Calculated properties

gas-phase reaction Mo(OEt)4 → MoH(OEt)3 + MeCHO by ωB97M-V -> magnitude of the imaginary frequency at the transition state 111 cm⁻¹, C···H separation in the TS structure for the bond undergoing scission 1.927 angstrom, Mo···O separation in the TS structure for the bond undergoing scission 2.262 angstrom, internuclear distance of the partially formed Mo-H bond in the activated complex 1.725 angstrom
the reaction CHNH2* → CNH2* + H* on Ru(0001) by r²SCAN+rVV10//rev-vdW-DF2 (remark: the same calculation in rev-vdW-DF2 missed its lab check) -> intrinsic activation energy of the surface step, from the adsorbed reactant 0.03 eV
aluminum-doped Si₃Ge (P-4m2) containing 7.5×10²⁰ cm⁻³ of substitutional Al_Ge (6.25% of that sublattice), ordered alloy, periodically repeated neutral dopants, lattice constants fixed at the undoped r2SCAN values, no SOC by HSE06 on r²SCAN geometries (remark: not checked against measurements) -> free-hole-to-acceptor ratio p/NA 1, theoretical band gap Eg of the undoped host 0.908 eV
OH-covered amorphous HfO₂ (6.7 nm⁻²), etch step *Hf + *OH + HF(g) + H2O(g) → *Hf-F + H2O(g) + H2O(g) (HF turning OH into H2O, with H2O as the proton's relay), 1.19 nm² supercell by transition-state theory on ωB97M-V//r²SCAN+rVV10 (remark: not checked against measurements; one patch of a glass that a learned potential made; the barrier may be largely the molecule's release from another site; the products lie above the transition state) -> log10 k (k in s⁻¹) at 25 °C, starting from the adsorbed state 5.3, log10 k (k in s⁻¹) at 250 °C, starting from the adsorbed state 8.4, log10 k (k in s⁻¹) at 600 °C, starting from the adsorbed state 10.1
bare (110)-oriented molybdenum surface, surface Mo atom (bonded to 10 Mo, and to Cl of the adsorbate; 0.1 Å above the adsorbate-free surface's top heavy atom; one of 5 alike) beside the adsorbed product of the step TaCl5 → TaCl4* + Cl*, surface concentration Γ = 0.89 nm⁻² by r²SCAN on r²SCAN+rVV10 geometries (remark: the product may have lower forms) -> ground-state Bader charge of Mo 0.06 e, atoms-in-molecules (AIM) charge on Mo with the core vacancy present and its charge counted -0.36 e, initial-state Mo 3d5/2 CLS range over like atoms (max − min) 0.07 eV
Te–W pair (neutral atoms, isolated), lowest state identified, spin-unrestricted SCF by scalar-relativistic Hartree-Fock (remark: unlike r2SCAN's) -> net number of unpaired spins at a separation of 0.45 Å 2, net number of unpaired spins at a separation of 1.4 Å 6, net number of unpaired spins at a separation of 1.5 Å 6, net number of unpaired spins at a separation of 1.6 Å 4, net number of unpaired spins at a separation of 1.8 Å 4, net number of unpaired spins at a separation of 2 Å 4
aqueous cleavage of the Si-O bond of SiF3-OB(OH)3⁻ (a cluster model of borosilicate glass) by water, associative reaction in pure water with 3 more waters included explicitly by LC-ωPBE-D3(BJ)/SMD//B3LYP-D4 (remark: this method missed its lab check; the change with temperature is unreliable; rough, as its top isn't a saddle) -> base-10 logarithm of the per-bond Eyring rate (s⁻¹) in neat water at 80 °C 6.9, base-10 logarithm of the per-bond Eyring rate (s⁻¹) in neat water at 160 °C 6.3
H interstitial in amorphous In-Ga-Zn-O (In:Ga:Zn = 1:4:1), site average, O bonded to 1×In + 2×Ga by r²SCAN (remark: a learned potential made the glass; not checked against measurements) -> energy relative to the mean O site, charge state +1 -0.04 eV